DFT results

Formula  Space group  Method  Bulk modulus B_0 [GPa]
monoclinic SnHfBr6 (tin hafnium bromide)  C2/m  PET-OMat-S+D3(BJ) (machine-learned potential)  17
rhombohedral C2N2NbTi3  R3m  PET-OMat-S (machine-learned potential)  260